AgGa$_{4}$In$_{5}$ [P4/mmm, No. 123] was studied in r²SCAN, where its width of hyperbolic range equals 0.00 eV and its mean interband ε2 from 800 to 2500 nm equals 76.
Ga$_{2}$Rh$_{7}$Sr$_{3}$ [R$\bar{3}$m, No. 166] was studied in r²SCAN, where its electrons per atom (filled shells, Rh 4d) equals 8.5, its band centre from the Fermi level (filled shells, Rh 4d) equals -2.06 eV, its electrons per atom (filled shells, Ga 4s) equals 1.2, its band centre from the Fermi level (filled shells, Ga 4s) equals -6.78 eV, its electrons per atom (filled shells, Ga 4p) equals 2.1 and its band centre from the Fermi level (filled shells, Ga 4p) equals -3.21 eV.
Within r²SCAN, Be$_{3}$(PO$_{4}$)$_{2}$·2H$_{2}$O [C2/c, No. 15] is found to have a formation energy of -2.21 eV/atom.
Ti2Te [C2/m] was studied in r²SCAN, where its bulk modulus equals 70 GPa.
The 119Sn Mössbauer spectrum of SbSn$_{3}$Y$_{2}$ [I4$_{1}$/amd, No. 141] was studied in r²SCAN, where its mean isomer shift against CaSnO3 or SnO2 equals 2.19 mm/s.
IrZn$_{7}$ [Fm$\bar{3}$m, No. 225] was studied in r²SCAN, where its nearest neighbours (Ir–Zn) equals 2.69 Å and its nearest neighbours (Zn–Zn) equals 2.69 Å.
Within r²SCAN, AmCNa$_{2}$O$_{7}$P [P2$_{1}$/m, No. 11] is found to have an electron mass (along a) of 5.1 m_e.
Within r²SCAN, Ag$_{3}$Cl$_{2}$F$_{6}$Re [C2/m, No. 12] is found to have an electron mass (along a) of 3.0 m_e and an electron mass (along b) of 11 m_e.
CoGaMg [Imma, No. 74] was studied in r2SCAN with spin–orbit coupling, where its magnetic anisotropy constant equals 0.57 MJ/m³, its magnetic anisotropy energy equals 0.16 meV per magnetic atom, its magnetic anisotropy field equals 3.9 T, its magnetic hardness parameter equals 2.28, its bound on the energy product equals 28 kJ/m³ and its spin magnetisation equals 0.37 T.
Within r²SCAN, LiTl [Pm-3m] is found to have a states at Fermi level with spin-orbit coupling of 0.28 per eV per atom.
Within r²SCAN, BaGa$_{3}$Pt$_{2}$ [Cmcm, No. 63] is found to have an electrons per atom (filled shells, Ba 5p) of 5.9, a band centre from the Fermi level (filled shells, Ba 5p) of -13.80 eV, an electrons per atom (filled shells, Pt 5d) of 9.0, a band centre from the Fermi level (filled shells, Pt 5d) of -3.87 eV, an electrons per atom (filled shells, Ga 4s) of 1.2 and a band centre from the Fermi level (filled shells, Ga 4s) of -7.01 eV.
MgScY$_{4}$ [P4/mmm, No. 123] was studied in r²SCAN, where its nearest neighbours (Y–Mg) equals 3.33 Å and its nearest neighbours (Y–Sc) equals 3.44 Å.
Within r2SCAN+rVV10, C13H16AgBrN2 [P-1] is found to have an elastic constant (C44) of 6.1 GPa, an elastic constant (C55) of 6.1 GPa, an elastic constant (C66) of 5.1 GPa, an elastic constant (C14) of -1.7 GPa, an elastic constant (C15) of 0.5 GPa and an elastic constant (C16) of -0.7 GPa.
Within HSE06, AgMgPt2O6 [Cmmm] is found to have a theoretical least direct gap of 1.78 eV and a theoretical band gap with spin-orbit coupling of 1.71 eV.
Within r²SCAN, CdKNaO$_{2}$ [C2/c, No. 15] is found to have a distance to the next valence band of 0.13 eV.
Cs2NbAtBr5 [Fmm2] was studied in r2SCAN+rVV10, where its theoretical band gap equals 0.35 eV.
Within r2SCAN+rVV10, C$_{13}$H$_{9}$NO$_{6}$ [P$\bar{1}$, No. 2] is found to have an energy above hull of 345 meV/atom, a cohesive energy of 5.22 eV/atom and a density of 1.66 g/cm³.
Within r²SCAN, Fe$_{4}$TiV$_{3}$ [P4/mmm, No. 123] is found to have an interband ε2 (0.5 eV) of 58, an interband ε2 (0.75 eV) of 32, an interband ε2 (1 eV) of 26, an interband ε2 (1.25 eV) of 26, an interband ε2 (1.5 eV) of 23 and an interband ε2 (2 eV) of 18.
Mg$_{5}$Pt$_{2}$Y [Immm, No. 71] was studied in r²SCAN, where its formation energy equals -0.64 eV/atom.
Mg$_{3}$O$_{20}$Ti$_{9}$ [P1, No. 1] was studied in r2SCAN+U, where its elastic constant (C24) equals -0.1 GPa, its elastic constant (C25) equals 0.0 GPa, its elastic constant (C26) equals 2.7 GPa, its elastic constant (C34) equals -0.1 GPa, its elastic constant (C35) equals -0.1 GPa and its elastic constant (C36) equals 11.1 GPa.
Within r²SCAN, Pd2Ag3 [P21/m] is found to have a mean Bader charge (Pd) of -0.13 e and a mean Bader charge (Ag) of 0.09 e.
LaNi$_{5}$Si$_{3}$ [Cmcm, No. 63] was studied in r²SCAN, where its shear modulus equals 72.3 GPa, its Young's modulus equals 189 GPa, its Poisson ratio equals 0.30, its density equals 6.84 g/cm³, its hydrostatic bulk modulus equals 161 GPa and its universal anisotropy index equals 0.56.
GeSn$_{2}$Sr$_{8}$ [C2/m, No. 12] was studied in r²SCAN, where its states at the Fermi level per eV per atom of its element (Sr 4d) equals 0.33, its states at the Fermi level per eV per atom of its element (Sn 5s) equals 0.018, its states at the Fermi level per eV per atom of its element (Sn 5p) equals 0.17, its states at the Fermi level per eV per atom of its element (Ge 4s) equals 0.009 and its states at the Fermi level per eV per atom of its element (Ge 4p) equals 0.26.
Within r²SCAN, Pd$_{2}$Pt$_{5}$Sb [Pbam, No. 55] is found to have an interband ε2 (3 eV) of 13 and an interband ε2 (5 eV) of 6.4.
Hf2CuAl [Amm2] was studied in r²SCAN, where its interband ε2 (0.5 eV) equals 46, its interband ε2 (0.75 eV) equals 39, its interband ε2 (1 eV) equals 33, its interband ε2 (1.25 eV) equals 23, its interband ε2 (1.5 eV) equals 18 and its interband ε2 (2 eV) equals 12.
Cr$_{2}$FeO$_{24}$P$_{6}$V$_{3}$ [P1, No. 1] was studied in r2SCAN+U, where its electron density of states mass equals 8.7 m_e, its effective density of conduction states at 300 K equals 6.4e+20 per cm³, its distance to the next conduction band of its spin equals 0.01 eV, its distance to the conduction bottom of the other spin equals 0.00 eV, its hole mass equals 20 m_e and its hole density of states mass equals 9.3 m_e.
BiCd2FeO6 [P21/c] was studied in r2SCAN+U, where its sizes of spin moments (with spin-orbit coupling, Fe) equals 3.98 μB.
Within r²SCAN, ordered ScAs$_{0.25}$P$_{0.75}$ [Cmmm, No. 65] is found to have an elastic constant (C11) of 185 GPa, an elastic constant (C12) of 38.8 GPa, an elastic constant (C13) of 74.7 GPa, an elastic constant (C22) of 222 GPa, an elastic constant (C23) of 38.9 GPa and an elastic constant (C33) of 184 GPa.
Within r²SCAN, F$_{6}$MgSnZn [P312, No. 149] is found to have a bulk modulus of 76 GPa.
Within r²SCAN, NNbO$_{3}$Sr$_{2}$ [Cmcm, No. 63] is found to have a mean Bader basin volume (Sr) of 17.1 Å³, a mean Bader basin volume (Nb) of 9.1 Å³, a mean Bader basin volume (O) of 15.4 Å³ and a mean Bader basin volume (N) of 14.1 Å³.
Within r²SCAN, the 193Ir Mössbauer spectrum of GaIrZn$_{4}$ [C2/c, No. 15] is found to have an isomer shift against Ir metal (Ir) of -0.85 mm/s.
Nb$_{3}$Ta$_{8}$ [C2/m, No. 12] was studied in r²SCAN, where its mean Bader charge (Ta) equals -0.04 e and its mean Bader charge (Nb) equals 0.11 e.